[HSE] Ti2TaVO8 (space group Imm2): ΔEf = -3.04 eV per atom
[DFT-LDA] NO₂Tl (space group P3₁21), (101̄0) surface plane, 11.1 Å thick: E_vac − E_VBM = 5.36 eV